Computed values

La4Co2InGe4 (C2/m) by DFT-PBE -> total magnetic moment per atom 0.15 μB per atom
Li2VCrO4 (C2/m), ε = +3% along [001], all other strain components zero by DFT-PBE -> total magnetic moment per atom 0.00 μB per atom
matlockite-type neodymium oxide chloride, ε_[100] = +1.5%, uniaxial by DFT-PBEsol -> total magnetic moment per atom 1.00 μB per atom
Y2MnFeO6 (P4/mmm) by DFT-PBE -> total magnetic moment per atom 0.60 μB per atom
Cr3Hf2ZrN6 (Amm2), at 4 GPa by DFT-PBEsol (remark: doubtful) -> total magnetic moment per atom 0.41 μB per atom
Cd2FeGaO5 (Cc) by DFT-r2SCAN -> total magnetic moment per atom 0.00 μB per atom
TiFeCl6 (R3) by PBE0 -> total magnetic moment per atom 0.50 μB per atom
beta-iron(II) sulphate, ε_[001] = +3%, uniaxial by DFT-PBEsol -> total magnetic moment per atom 0.67 μB per atom